Computed values

With HSE06 on r2SCAN geometries, we obtain for a Ga atom (bonded to 4 O; 3.05 Å from the defect) at interstitial H (charge -1; as a hydroxyl; nearest metals Ga at 2.3 Å, In at 2.6 Å, Zn at 3.0 Å, Ga at 3.1 Å and In at 3.1 Å) in amorphous InGaZnO4 of low density (4.75 g/cm³) (remark: such values missed their lab check; a learned potential made the glass; metals trap two of the electrons, and in HSE06 such forms are almost never as stable as charge +1) a ⁷¹Ga C_Q of -14.3 MHz.